Formula  Symmetry  Functional  Shear modulus [GPa]  Young's modulus [GPa]  Poisson ratio  Density [g/cm³]  Hydrostatic bulk modulus [GPa]  Universal anisotropy index
Hf₃Rh₂Zn₃  P6̄2m  DFT (r2SCAN)  43.3  117  0.35  11.1  133  0.82
Sc₂MnZn₃  P6₃/mmc  DFT (r2SCAN)  54.7  135  0.24  5.61  86.4  0.04